Calculated properties

Within HSE06, CoIn2(100) surface (Fddd) (6.4 Å slab) is found to have a calculated band gap E_g of 0.00 eV.
Within HSE06, Ba2UMnS4O2 (I4/mmm) (remark: doubtful: it includes the strain energy of another functional's geometry) is found to have a mixing enthalpy with respect to Fm-3m Ba2UMnO6 and Fm-3m Ba2UMnS6 of -113.7 meV atom⁻¹.
A neutral Te vacancy defect (v_Te) in Pb4S3Te (Amm2) (32-atom supercell, elemental reference states) was studied in r2SCAN, where its defect formation enthalpy ΔH_f equals 2.07 eV.
Within r²SCAN+SOC, the (10-10) surface of Y3ZnGa3Ge2 (P-62m) (6.1 Å film) (remark: doubtful: it includes the strain energy of another functional's geometry) is found to have an E_surf of 1.02 J/m2.
Within r²SCAN+D3(BJ), a neutral Mg-on-Sn antisite in MgSn2O3 (Pmmn) (24-atom cell) is found to have a calculated widest gap in the density of states around E_F of 1.634 eV and a calculated energy gap between occupied and unoccupied states of 1.634 eV.
BaPb2Br3I3 (P-6) was studied in r2SCAN (remark: doubtful: the cell and its end members may not have kept one structure), where its mixing enthalpy with respect to P-62m BaBrI and P-62m PbBrI equals 8.897 meV atom⁻¹.
Ti3VO8(001) surface (Immm) (9.7 Å slab) was studied in HSE06, where its calculated band gap E_g equals 0.00 eV.
Within HISS, a neutral Cl vacancy defect (v_Cl) (next to 1 Mg and 2 Mn) in a sheet of Mg2MnCl6 (27-atom simulation cell) is found to have a calculated widest gap in the density of states around E_F of 3.190 eV, a calculated energy gap between occupied and unoccupied states of 2.201 eV, a net μ_spin per cell of 14 μ_B and a maximum site-projected spin moment of 4.653 μ_B.